Task: estimate the r²SCAN result for Mg(ClO4)2 (P21/c).
Answer: static dielectric constant ε_0 4.5